With HSE06 on r²SCAN geometries, we obtain for an O vacancy holding one H (charge 0; as H on metal; the missing O was bonded to 2 In and 1 Ga; nearest metals Ga at 1.7 Å, In at 2.7 Å, Zn at 3.3 Å, Ga at 3.3 Å and In at 3.4 Å) in low-density non-crystalline InGaZnO4 (mass density 4.75 g/cm³) (remark: not checked against measurements; a learned potential made the glass) a square root of the second central moment of the full EPR spectrum due to In, Ga and H hyperfine interactions of 743.6 mT, a standard deviation of the complete electron paramagnetic resonance line shape from hyperfine coupling to all indium, gallium and hydrogen nuclei but the single largest contributor of 9.8 mT and a normalized participation ratio of the spin density (~170-atom cell) of 0.016. Calculations on an O vacancy holding one H (charge 0; as H on metal; the missing O was bonded to 3 Ga; nearest metals Ga at 1.8 Å, Ga at 2.0 Å, Ga at 2.2 Å, Ga at 3.2 Å and Ga at 3.3 Å) in amorphous Ga2O3 with HSE06 on r²SCAN geometries (remark: not checked against measurements; a learned potential made the glass; this form is never the stable one in HSE06) yield a square root of the second central moment of the full EPR spectrum due to In, Ga and H hyperfine interactions of 189.7 mT, a standard deviation of the complete electron paramagnetic resonance line shape from hyperfine coupling to all indium, gallium and hydrogen nuclei but the single largest contributor of 18.3 mT and a normalized participation ratio of the spin density (~180-atom cell) of 0.018.